r²SCAN gives B7N6P (space group R3m, #160) an average DOS within approximately ±0.4 eV of the Fermi level of 0.055 states/eV per atom.
r²SCAN predicts that Hg2STe (space group P3m1, #156) has a lowest Γ-point phonon frequency excluding acoustic modes (imaginary reported as negative) of 13.74 cm^-1.
SG4 predicts that Ag2HgSnSTe3 (space group Cm, #8) has a bulk elastic modulus of 39 GPa.
r²SCAN gives KGeO2H (space group Cmcm, #63) (remark: without LO-TO splitting) a top zone-centre optical mode of 2065 cm^-1.